Computed values

Formula  Method  Remark  Molar reaction enthalpy Δ_rH at T = 298 K [kJ mol⁻¹]
gas-phase protolysis NbH3Cp2 + HCl → NbH2Cp2Cl + H2  r2SCAN-D4//ωB97X-D3(BJ)  the same calculation in ωB97M-V missed its lab check on transition metals' reaction enthalpies  -72.1